At the r2SCAN+U level, triclinic SmMn(SeO$_{3}$)$_{2}$Cl (P-1, no. 2) shows an average net Bader charge per Sm atom of 2.31 e, an average net Bader charge per Mn atom of 1.56 e, an average net Bader charge per Se atom of 2.08 e, an average net Bader charge per Cl atom of -0.76 e and an average net Bader charge per O atom of -1.21 e.